At the PBEsol level, the (101) surface of Co2TlSe2 (I4/mmm) (3.6 Å film) shows an electron work function of 4.46 eV.